Computed values

| crystal | case | functional | remark | result |
|---|---|---|---|---|
| H atom in an interstitial position near the boundary between orthorhombic Hf0.5Zr0.5O2(100) and amorphous Al2O3 | distance to interface 2 = 2.5 Å, in a-Al2O3, CN(O) = 1 at q = +1, CN(Al) = 2 at q = -1 | HSE | one site in one model; a metastable level; this method missed its lab check; includes rebonding | vertical level above valence band of orthorhombic Hf0.5Zr0.5O2 (charge 0 to -1) 5.05 eV; relaxation energy after the vertical transition (charge 0 to -1) 3.23 eV; vertical level above valence band of orthorhombic Hf0.5Zr0.5O2 (charge -1 to 0) 0.20 eV; relaxation energy after the vertical transition (charge -1 to 0) 1.62 eV; mass-weighted displacement ΔQ between the charge states (0/-1) 8.6 amu^½ Å |
| V_O near the orthorhombic Hf0.5Zr0.5O2(100)/amorphous SiO2 interface | 0.7 Å from interface 1 on the o-Hf0.5Zr0.5O2 side, site with 1 Hf and 1 Zr neighbours | HSE | one site in one model; this method missed its lab check | vertical level above valence band of orthorhombic Hf0.5Zr0.5O2 (charge +2 to +1) 5.62 eV; relaxation energy after the vertical transition (charge +2 to +1) 1.19 eV; vertical level above valence band of orthorhombic Hf0.5Zr0.5O2 (charge +1 to +2) 2.98 eV; relaxation energy after the vertical transition (charge +1 to +2) 1.45 eV; mass-weighted displacement ΔQ between the charge states (+2/+1) 5.3 amu^½ Å |